When rock-salt GaN (No. 225) is calculated with GFN1-xTB (tight binding), the energy relative to wurtzite is 382.6 meV atom⁻¹.